Q: What does DFT-r2SCAN give for the (021) surface of Pt3Ga2GeSi3 (Pmmn)?
A: The work function is 4.76 eV.

Q: What does DD-RSH-CAM with spin-orbit coupling give for LuNb<sub>3</sub>O<sub>6</sub> (No. 182)?
A: The theoretical band gap is 2.29 eV.

Q: What does DFT-r2SCAN give for Ba<sub>3</sub>Ti<sub>2</sub>O<sub>7</sub> (No. 139) (treated as non-magnetic)?
A: The density is 6.01 g/cm³ and the cohesive energy is 6.26 eV/atom.

Q: What does DFT-r2SCAN give for CsScS<sub>2</sub> (No. 15)?
A: The volume is 32.6 Å³/atom.

Task: estimate the r²SCAN+U result for Ni<sub>2</sub>Pd<sub>5</sub>O<sub>12</sub> (No. 10).
Answer: formation energy -0.66 eV/atom

Task: estimate the DFT-HSE06 result for VCu5Sn2 (Pm).
Answer: formation energy -0.04 eV/atom

Task: estimate the the study of adsorption in HSE06 (starting from r²SCAN's structures) result for Mg<sub>2</sub>RhTiTaO<sub>8</sub>(100) (No. 5) (slab: large) (remark: at this coverage).
Answer: adsorption energy of OH by HSE06 1.65 eV

Q: What does r²SCANh give for anti-La2O3-type Mg<sub>3</sub>Sb<sub>2</sub>?
A: The theoretical band gap is 0.95 eV.
As measured, it has a band gap of 0.82 eV (0 K).

Task: estimate the r²SCAN+U+rVV10 result for CdCl2-type nickel dioxide.
Answer: magnetic moment 0.00 μB/atom

Q: What does the study of a defect (r²SCAN+rVV10, against HSE06's band edges, with one trapped carrier's self-interaction removed) give for phosphorus at the sulfur position in Zn<sub>2</sub>BeS<sub>3</sub> (No. 9)?
A: The defect's formation energy in mid-gap, under the growth that favours it is 0.49 eV.

Q: What does r²SCAN+rVV10 give for Sc<sub>5</sub>N<sub>4</sub> (No. 166)?
A: The volume is 12.8 Å³/atom.

Q: What does r²SCAN+rVV10 give for CuHgBe<sub>2</sub>GaTe<sub>5</sub> (No. 20)?
A: The density is 6.20 g/cm³, the energy above competing phases is 32 meV/atom and the cohesive energy is 3.12 eV/atom.

Q: What does DD-r²SCANH with spin-orbit coupling give for IrSiTe (No. 14)?
A: The excess of the least direct gap over the band gap by DD-r2SCANH is 0.22 eV.

Q: What does diffusion Monte Carlo on cohesion (with LDA's fixed nodes) give for ordered In<sub>0.5</sub>Al<sub>0.5</sub>SiSe<sub>2</sub>S (No. 140)?
A: The cohesive energy by diffusion Monte Carlo is 3.88 eV per atom.

Task: estimate the the study of adsorption in HSE06 (starting from r²SCAN's structures) result for LiCuZn<sub>4</sub>(001) (No. 38).
Answer: adsorption energy of H by HSE06 -0.16 eV, adsorption energy of CO by HSE06 -0.53 eV and adsorption energy of H less that of CO by HSE06 0.37 eV

Task: estimate the DFT-PBEsol result for CsBa<sub>6</sub>Ru<sub>3</sub>Os<sub>2</sub>O<sub>18</sub> (No. 164).
Answer: density 6.96 g/cm³, energy above competing phases 33 meV/atom and states at Fermi level 0.38 per eV per atom

Task: estimate the DFT-r2SCAN result for Li<sub>8</sub>Al (No. 139).
Answer: magnetic moment 0.00 μB/atom

Task: estimate the DFT-r2SCAN result for calcium hafnate (No. 148).
Answer: electron self-trapping energy 0.40 eV, depth of the self-trapped electron's level 1.44 eV and depth of the level of an electron self-trapped on Hf 1.44 eV

Q: What does DFT-r2SCAN give for Sc<sub>2</sub>Zr<sub>10</sub>Ga<sub>4</sub>C<sub>7</sub>Br (No. 160)?
A: The formation energy is -0.91 eV/atom.

Task: estimate the DFT-r2SCAN result for Ca5Pt2Ge2 (Cmce).
Answer: magnetic moment 0.00 μB/atom

Q: What does r²SCAN+U give for CuMg<sub>24</sub>Zn<sub>4</sub>V<sub>3</sub>O<sub>32</sub> (No. 71)?
A: The bulk modulus is 171 GPa.

Q: What does DFT-r2SCAN give for Eu<sub>4</sub>ZrN<sub>4</sub> (No. 15)?
A: The shear modulus is 60 GPa and the Young's modulus is 146 GPa.

Q: What does DFT-r2SCAN give for Zr<sub>3</sub>B<sub>4</sub>C (No. 166)?
A: The formation energy is -1.02 eV/atom.

Task: estimate the DFT-HSE06 result for SrLaCuSe<sub>3</sub> (No. 62).
Answer: theoretical least direct gap 2.08 eV

Task: estimate the r²SCAN+rVV10 result for AgCuAuTaTe<sub>4</sub> (No. 111).
Answer: theoretical band gap 1.05 eV

Task: estimate the optB86b-vdW result for ordered GaTe<sub>0.375</sub>S<sub>0.625</sub> (No. 160).
Answer: formation energy -0.49 eV/atom

Q: What does DFT-r2SCAN give for CsZr<sub>18</sub>Se<sub>4</sub>S<sub>12</sub> (No. 65)?
A: The volume is 20.8 Å³/atom.

Task: estimate the G0W0 with spin-orbit coupling result for Ga<sub>2</sub>Ge<sub>2</sub>AsTe (No. 166).
Answer: theoretical band gap 0.70 eV

Task: estimate the DFT-HSE06 result for Rb<sub>2</sub>Na<sub>4</sub>MgSc<sub>4</sub>HfO<sub>12</sub> (No. 51).
Answer: theoretical band gap 5.32 eV

Task: estimate the DFT-r2SCAN result for Al<sub>2</sub>WO<sub>6</sub>(001) (No. 62).
Answer: surface energy 1.31 J/m2

Task: estimate the r²SCAN+rVV10 result for BaY<sub>4</sub>Sn<sub>4</sub>Se (No. 59) (treated as non-magnetic).
Answer: formation energy -1.16 eV/atom

Task: estimate the DFT-r2SCAN result for Sm<sub>2</sub>RhSi (No. 38).
Answer: volume 23.0 Å³/atom